Calculated properties

crystal; case; theory; remark; reaction enthalpy at 298 K [eV]
reaction Ir(hfac)(CO)2(g) + 3 CH3OH(g) → Ir(s) + 3/2 C2H2(g) + 7 CO(g) + 2 H2(g) + 6 HF(g); hfac: hexafluoroacetylacetonate; ωB97M-V with measured sublimation enthalpies; this method missed its lab check; 4.97